DFT results

1. WMo3Se8 (P-6m2), neutral Se interstitial, 36-atom cell: PBE+D3(BJ) largest displacement of a host atom 1.597 Å
2. TaWSi4 (Cmmm), (010) surface, 12.0 Å film: SevenNet-l3i5 (machine-learned potential) E_surf 1.50 J/m^2
3. argutite (germanium dioxide): PBEsol unit-cell edge length a 4.428 Å, c-axis lattice parameter 2.884 Å [lab value: a = 4.395, c = 2.859 Å (rutile)]
4. diamond cubic Si (Fd-3m), (111) surface, 12.6 Å film, hydrogen-capped: LDA E_vac − E_CBM 3.77 eV
5. C15 Pt2Ca (Fd-3m), Hf on the Ca site, 1 in 8: PBE density of states N(E) averaged over approximately EF ± 0.4 eV 0.628 states/eV per atom
6. vanadium niobium nitride (VNbN2) (P3m1), (11-20) facet, 9.3 Å film: PBE E_surf 1.40 J/m^2
7. ordered Ba0.5Sr0.5O (11-20) (R-3m), 3.8 Å film: HSE06@PBE E_vac − E_CBM 1.12 eV
8. Ga2AlLi3S3Se3 (Cm): r2SCAN+SOC (remark: doubtful: it includes the strain energy of another functional's geometry) E_form -1.05 eV atom⁻¹
9. indium sulfide (In2S3) (R-3m), isolated sheet, 2 layers: PBE+D3(BJ) cleavage energy 0.35 J/m^2
10. Pt4TeS3Se4, sheet: PBEsol (remark: doubtful: the cell and its end members may not have kept one structure) enthalpy of mixing from the two-dimensional end members PtSSe and PtTeSe of the same structure type -5.135 meV per atom
11. In3GaS4 (P3m1), Pb substituting for In (site 3 of 3), 1 in 12: r2SCAN+rVV10 (remark: doubtful: it includes the strain energy of another functional's geometry) substitutional energy 1.76 eV
12. rock-salt lead selenide (001) (Fm-3m), 15.3 Å film: PBEsol calculated band gap 0.58 eV [lab value: bulk PbSe (Fm-3m): band gap = 0.27 eV (approximate)]